Simulation summary

At the DFT-LDA level, LiPd2FeO4 (C2/m) shows a net magnetization of 0.3 μB per atom.